Calculations on Co3Ge2Sb (P6/mmm) with r2SCAN meta-GGA yield a calculated band gap of 0.00 eV. Calculations on Ta2Zr3N6 (R-3m) with r2SCAN meta-GGA yield a calculated band gap of 0.00 eV. Calculations on WTaB2 (Amm2) with r2SCAN meta-GGA yield a calculated band gap of 0.00 eV. With r2SCAN meta-GGA, we obtain for Ga16Cu2Ni4Co26Fe14TiGe (Pm) a calculated band gap of 0.00 eV.